{"formula": "HfTa3Si4", "sg": "Pmm2", "case": "at 7.5 GPa", "xc": "DFT (PBE)", "DOS within ~0.2 eV of E_F [states/eV per atom]": 0.415}
{"formula": "Ti₃Co₃GeSi₂", "sg": "P6̄2m, #189", "case": "-0.8% (0001) biaxial strain", "xc": "PW91", "DOS within ~0.2 eV of E_F [states/eV per atom]": 0.741}
{"formula": "CrMoN₂", "sg": "R3̄m, #166", "xc": "DFT (PBEsol)", "remark": "not the ground state", "DOS within ~0.2 eV of E_F [states/eV per atom]": 0.654, "mean Fermi speed [10⁵ m/s]": 3.575, "spin polarization ratio near the Fermi energy [%]": 38.11, "largest on-site spin moment [μ_B]": 2.517}
{"formula": "TiW₄Ru₅", "sg": "P4/mmm, #123", "xc": "r2SCAN meta-GGA", "DOS within ~0.2 eV of E_F [states/eV per atom]": 0.796}
{"formula": "Sc₂ZrAs₂Se₂", "sg": "Pmmm, #47", "case": "+4.5% (010) biaxial strain", "xc": "DFT (PBE)", "DOS within ~0.2 eV of E_F [states/eV per atom]": 0.457}
{"formula": "MgCu₂Zn₂O₅", "sg": "R3m, #160", "xc": "WC", "DOS within ~0.2 eV of E_F [states/eV per atom]": 0.615}
{"formula": "fluorite-type CoSi2", "sg": "Fm-3m", "case": "+1.5% biaxial strain in the (001) plane", "xc": "DFT (PBE)", "DOS within ~0.2 eV of E_F [states/eV per atom]": 0.356, "mean Fermi speed [10⁵ m/s]": 7.209, "E(ε) − E(0) [meV/atom]": 3.300, "mean in-plane normal stress in the tension-positive convention [GPa]": 2.872}
{"formula": "Mg2ScTa", "sg": "Pmm2", "case": "+2.4% biaxial strain in the (001) plane", "xc": "DFT (PBEsol)", "DOS within ~0.2 eV of E_F [states/eV per atom]": 0.907, "E(ε) − E(0) [meV/atom]": 7.297, "mean in-plane normal stress in the tension-positive convention [GPa]": 2.759}
{"formula": "IrO2", "sg": "P42/mnm", "xc": "DFT-LDA", "DOS within ~0.2 eV of E_F [states/eV per atom]": 0.496}
{"formula": "Fe₂CuNi", "sg": "P3m1, #156", "xc": "DFT (PBE)", "DOS within ~0.2 eV of E_F [states/eV per atom]": 0.838, "mean Fermi speed [10⁵ m/s]": 3.176, "spin polarization ratio near the Fermi energy [%]": -54.81, "largest on-site spin moment [μ_B]": 2.539, "Drude plasma energy ħω_p averaged over directions [eV]": 5.489, "ω_p (basal plane) [eV]": 5.809}
{"formula": "Ta₂NbSi₆", "sg": "C222, #21", "xc": "DFT (PBE)", "DOS within ~0.2 eV of E_F [states/eV per atom]": 0.346}
{"formula": "Heusler MnRh₂Sn", "xc": "LAK", "DOS within ~0.2 eV of E_F [states/eV per atom]": 0.246, "mean Fermi speed [10⁵ m/s]": 7.258, "spin polarization ratio near the Fermi energy [%]": 76.76, "largest on-site spin moment [μ_B]": 3.994}
{"formula": "Cd2NF", "sg": "R-3m", "case": "+1.5% uniaxial strain along [0001], other dimensions held", "xc": "r2SCAN meta-GGA", "DOS within ~0.2 eV of E_F [states/eV per atom]": 0.125}
{"formula": "MgLu", "sg": "Pm-3m", "case": "on the lattice of MgY", "xc": "DFT (PBEsol)", "DOS within ~0.2 eV of E_F [states/eV per atom]": 1.112, "mean Fermi speed [10⁵ m/s]": 3.842}
{"formula": "Cu3Hg3P4", "sg": "P-43m", "xc": "TPSS", "DOS within ~0.2 eV of E_F [states/eV per atom]": 0.636}
{"formula": "Pr₃CdC", "sg": "Pm3̄m, #221", "case": "in the unit cell of Pr₃AlC", "xc": "DFT (PBE)", "DOS within ~0.2 eV of E_F [states/eV per atom]": 4.093, "spin polarization ratio near the Fermi energy [%]": 75.38, "largest on-site spin moment [μ_B]": 1.933}